Simulation summary

CaAu2 [Imma, orthorhombic], structure optimized with r2SCAN, axes chosen so that c > b > a by HSE -> areal ballistic conductance for transport normal to the (111) plane 0.525 ×10¹⁵ S/m²
ZrIn2 [I41/amd], r2SCAN structure by GGA-PBEsol -> areal ballistic conductance for transport normal to the (001) plane 0.284 ×10¹⁵ S/m², areal ballistic conductance for transport normal to the (100) plane 0.361 ×10¹⁵ S/m², areal ballistic conductance for transport normal to the (110) plane 0.362 ×10¹⁵ S/m², areal ballistic conductance for transport normal to the (101) plane 0.358 ×10¹⁵ S/m², areal ballistic conductance for transport normal to the (111) plane 0.361 ×10¹⁵ S/m²
Lu2ReC2 [Pnma, orthorhombic], DFT-r2SCAN optimised structure, b0 < a0 < c0 by LAK -> areal ballistic conductance for transport normal to the (001) plane 0.239 ×10¹⁵ S/m², areal ballistic conductance for transport normal to the (100) plane 0.310 ×10¹⁵ S/m², areal ballistic conductance for transport normal to the (010) plane 0.319 ×10¹⁵ S/m², areal ballistic conductance for transport normal to the (110) plane 0.333 ×10¹⁵ S/m², areal ballistic conductance for transport normal to the (101) plane 0.280 ×10¹⁵ S/m², areal ballistic conductance for transport normal to the (011) plane 0.328 ×10¹⁵ S/m²
K3Au5In [Imma, orthorhombic], r2SCAN-relaxed structure, a < c < b by HSE -> areal ballistic conductance for transport normal to the (001) plane 0.179 ×10¹⁵ S/m², areal ballistic conductance for transport normal to the (100) plane 0.232 ×10¹⁵ S/m², areal ballistic conductance for transport normal to the (010) plane 0.172 ×10¹⁵ S/m², areal ballistic conductance for transport normal to the (110) plane 0.233 ×10¹⁵ S/m², areal ballistic conductance for transport normal to the (101) plane 0.215 ×10¹⁵ S/m², areal ballistic conductance for transport normal to the (011) plane 0.176 ×10¹⁵ S/m²
Ir by LAK (remark: not checked against measurements) -> areal ballistic conductance for transport normal to the (001) plane 1.99 ×10¹⁵ S/m², areal ballistic conductance for transport normal to the (110) plane 1.98 ×10¹⁵ S/m², areal ballistic conductance for transport normal to the (111) plane 1.86 ×10¹⁵ S/m², average Sharvin conductance per unit area over all plane orientations 1.98 ×10¹⁵ S/m²
MgGa2 [Pbam, orthorhombic], geometry optimized at the r²SCAN level, axis convention c < a < b by GGA-PBEsol -> areal ballistic conductance for transport normal to the (001) plane 0.557 ×10¹⁵ S/m², areal ballistic conductance for transport normal to the (100) plane 0.424 ×10¹⁵ S/m², areal ballistic conductance for transport normal to the (010) plane 0.306 ×10¹⁵ S/m², areal ballistic conductance for transport normal to the (110) plane 0.418 ×10¹⁵ S/m², areal ballistic conductance for transport normal to the (101) plane 0.540 ×10¹⁵ S/m², areal ballistic conductance for transport normal to the (011) plane 0.552 ×10¹⁵ S/m²
PdSn4 [Ccce], r2SCAN structure, axes c < a < b by r2SCAN + SOC -> areal ballistic conductance for transport normal to the (001) plane 0.369 ×10¹⁵ S/m², areal ballistic conductance for transport normal to the (100) plane 0.369 ×10¹⁵ S/m², areal ballistic conductance for transport normal to the (010) plane 0.329 ×10¹⁵ S/m², areal ballistic conductance for transport normal to the (110) plane 0.371 ×10¹⁵ S/m², areal ballistic conductance for transport normal to the (101) plane 0.365 ×10¹⁵ S/m², areal ballistic conductance for transport normal to the (011) plane 0.376 ×10¹⁵ S/m²
S phase (Al2CuMg), r2SCAN-relaxed structure, a < c < b by LAK -> areal ballistic conductance for transport normal to the (111) plane 0.652 ×10¹⁵ S/m²